Simulation summary

Formula	Symmetry	Theory	Result
triclinic C<sub>12</sub>H<sub>6</sub>N<sub>2</sub>S<sub>3</sub>	P-1	r2SCAN+rVV10 shifted to the HSE06 gap	theoretical blueshift of the absorption onset from the bandgap 0.01 eV; direct-transition absorption onset at α = 10 × 10⁴ cm⁻¹ 2.98 eV; absorption coefficient at 589 nm from direct transitions 0.00 per μm; theoretical maximum power conversion efficiency of a 0.5 μm thick solar cell from direct absorption 8.7 %
orthorhombic Ca<sub>4</sub>CuAg<sub>3</sub>	Pmm2	r²SCAN	3d-projected electron count per Cu site in the occupied bands 9.9; mean energy of the filled copper 3d states measured from the Fermi level -2.82 eV; 4d-projected electron count per Ag site in the occupied bands 9.9; mean energy of the filled silver 4d states measured from the Fermi level -5.22 eV